{"formula": "[VOF(H2O)4]⁺ + F⁻ ⇌ [VOF2(H2O)3] + H2O in water", "xc": "ωB97M-V/C-PCM//B3LYP-D4 with no outer waters", "remark": "the same calculation in ωB97M-V/SMD missed its lab check", "log10 of the association constant at 25 °C": 20.9}
{"formula": "gaseous VH", "case": "name: vanadium monohydride", "xc": "ωB97M-V//ωB97X-D3(BJ)", "remark": "not checked against measurements", "VIE [eV]": 6.94, "first adiabatic ionization energy [eV]": 6.93, "vertical EA [eV]": 0.54, "AEA [eV]": 0.57, "anion VDE [eV]": 0.59}
{"formula": "unsupported 6-cation-layer HfO2 (110) slab cleaved from the tetragonal P42/nmc phase", "case": "both surfaces with 1 × (2 F in place of one O) per 26 Å² cell each, indexed to a 3.6 Å × 3.6 Å × 5.2 Å cell", "xc": "LDA on r2SCAN+rVV10 geometries", "remark": "not checked against measurements; it may have no barrier to the lower form; only metastable", "surface energy per unit area (mean of both faces, relative to the crystal and free HF and H2O at 0 K) [J/m2]": 0.5, "excess energy over the bulk monoclinic (P21/c) polymorph and free HF and H2O molecules at 0 K [meV per cation]": 241.3, "absolute vacuum-level difference between the two surfaces [eV]": 0.11}
{"formula": "amorphous SiO2 with one OH group per six Si atoms (Si36O75H6 model)", "case": "reaction Si-OH + H2 → Si-H + H2O of one molecule with one Si-OH bond, at the bond site of the lowest-energy saddle point identified", "xc": "r2SCAN+rVV10", "remark": "barely checked against measurements; the glass is a bond-switching model; probably about 0.2 eV too low, to judge by coupled cluster on molecules", "activation energy relative to the molecule's lowest-energy state next to the bond [eV]": 2.15}
{"formula": "O_i in a-In-Ga-Zn-O (In:Ga:Zn = 2:1:1)", "case": "site mean", "xc": "DFT (r2SCAN)", "remark": "a learned potential made the glass; not checked against measurements, and a related check on crystals missed", "(0/2−) defect level above the top of the valence band [eV]": 0.55}
{"formula": "hydrolytic Si–N scission by the acid H3O⁺(aq) in a Si(OH)3-NH2 cluster representing silicon nitride", "case": "no further explicit waters, etchant at 1 mol/L, associative path", "xc": "PBE0-D3(BJ)/SMD//B3LYP-D4", "remark": "this method missed its lab check; with so few waters the separated reactants lie too high, so the etchant seems too reactive; ωB97M-V's Si-N barriers are far below those from measured etch rates", "ΔG‡ at 25 °C (maximum rise in G from the reactants or any prior minimum) [kJ mol⁻¹]": 77.5, "common logarithm of the transition-state theory (TST) rate per bond per second in 1 molar etchant at 25 °C": -0.8}
{"formula": "two-atom system of uncharged N and Hg in free space", "case": "lowest-energy electronic solution found, vs. two non-interacting atoms", "xc": "scalar-relativistic LDA", "remark": "not checked against measurements", "interaction potential at an internuclear distance of 0.5 Å [eV]": 878.1, "interaction potential at an internuclear distance of 0.6 Å [eV]": 485.4, "interaction potential at an internuclear distance of 0.7 Å [eV]": 276.0, "interaction potential at an internuclear distance of 0.8 Å [eV]": 162.2, "interaction potential at an internuclear distance of 0.9 Å [eV]": 97.81, "interaction potential at an internuclear distance of 1 Å [eV]": 59.67}
{"formula": "W(110) (clean surface)", "case": "surface W atom (bonded to 10 W, and to Si and I of the adsorbate; 0.1 Å above the adsorbate-free surface's top heavy atom; one of 2 alike) beside reacted SiH2I2 (split into SiH2 (on W) and 2 × I (on W)), 0.88 nm⁻² coverage", "xc": "r2SCAN ΔSCF on r2SCAN+rVV10 geometries", "remark": "its lab check passed, but had no case like this; other products may be lower", "binding energy Eb of the tungsten 4f7/2 level with respect to the Fermi energy after calibration to one experimental line [eV]": 31.26, "W 4f7/2 chemical shift referenced to the substrate's own W 4f7/2 line [eV]": -0.13, "initial-state term of ΔEB(W 4f7/2) relative to the substrate line [eV]": -0.03, "final-state (screening) contribution to the W 4f7/2 binding energy shift from the substrate line [eV]": -0.10}
{"formula": "a-In–Ga–Zn–O with cation ratio In:Ga:Zn = 1:1:4", "case": "O atom (bonded to 1 In and 3 Zn; 2.70 Å from the defect) at interstitial H (charge -1; as H on metal; nearest metals Zn at 1.7 Å, Zn at 1.8 Å, Zn at 2.4 Å, Zn at 2.6 Å and Zn at 2.6 Å)", "xc": "LAK on r2SCAN geometries", "remark": "such values missed their lab check; a learned potential made the glass; usually not the lowest form at this charge", "¹⁷O quadrupole coupling constant (C_Q) [MHz]": 3.17}
{"formula": "a-In–Ga–Zn–O with cation ratio In:Ga:Zn = 3:1:1", "case": "O atom (bonded to 3 In and 1 Zn at 2.02 to 2.28 Å), defect-free quenched configuration #3", "xc": "r2SCAN with semicore states", "remark": "such values missed their lab check; a learned potential made the glass", "¹⁷O quadrupole coupling constant (C_Q) [MHz]": -2.11}
{"formula": "O_i in a-In-Ga-Zn-O (In:Ga:Zn = 3:1:2)", "case": "charge -1, with O bonded to Ga at 1.84 Å, In at 2.25 Å", "xc": "DFT (r2SCAN)", "remark": "a learned potential made the glass", "Bader effective charge of that O [e]": -0.91}
{"formula": "low-density amorphous InGaZnO4 (4.75 g/cm³)", "case": "O atom (bonded to 1 Ga and 2 Zn at 1.81 to 1.92 Å) (the lower in coupling of 2 such), defect-free quenched configuration #4", "xc": "HSE06 on r2SCAN geometries", "remark": "such values missed their lab check; a learned potential made the glass", "¹⁷O quadrupole coupling constant (C_Q) [MHz]": 4.04}
{"formula": "unsupported 6-cation-layer ZrO2 (101) slab cleaved from the tetragonal P42/nmc phase", "case": "3.6 × 3.6 × 5.2 Å cell setting, bare surfaces, 1 Zr replaced by Sr in the topmost cation layer and 1 O removed from the slab per 45 Å² cell", "xc": "one-shot HSE06 on r2SCAN+rVV10 orbitals and geometries", "remark": "the same calculation in r2SCAN+rVV10 missed its lab check; the doped film is only metastable with the dopants in the middle", "segregation energy from the film's middle (negative if favorable) [eV per Sr]": -1.881}
{"formula": "the first transition state in the aqueous cleavage of the Si-N bond of SiF3-NHSiH3 (a cluster model of silicon nitride) by F⁻", "case": "3 further explicit waters, etchant at 1 mol/L, associative path; at this point: Si-F forms", "xc": "B3LYP-D4/C-PCM", "remark": "the vibrations don't confirm a saddle", "Si–N distance to the leaving group [angstrom]": 1.661, "magnitude of the imaginary wavenumber [1/cm]": 27, "forming Si–F bond distance [angstrom]": 3.151, "∠(incoming group···central atom–leaving group) [°]": 61}
{"formula": "methylated amorphous SiO2 with 2.8 Si-CH3/nm² and 1.4 OH/nm² (model of SiOCH)", "case": "Si2H6 adsorbed, 1.45 nm² periodic slab, gas held at 10 Pa", "xc": "transition-state theory on HSE06-D3(BJ)//r2SCAN+rVV10", "remark": "not checked against measurements; one patch of a glass that a learned potential made; the slab may have a lower form", "log10 of the equilibrium fractional coverage of the molecular (non-dissociated) precursor state at 250 °C, ignoring its reactions": -6.3}
{"formula": "wurtzite-phase Zn0.67Mg0.33O (0001) layer between two grounded Ta-terminated TaN (111) contacts", "case": "single-domain film of 8 cation layers, zigzag-chain ordering of the minority cation, NaCl-type TaN coherently strained to the film", "xc": "LDA on r2SCAN+rVV10 geometries", "remark": "the same calculation in r2SCAN+rVV10 missed its lab check; an interface reacted; carriers spilled into the film in r2SCAN+rVV10, so barriers and fields reflect a pinned band edge, not the interface; includes any change in the interface's bonding", "electron barrier change ΔΦn upon polarization switching (away from the electrode minus toward it) [eV]": 0.39}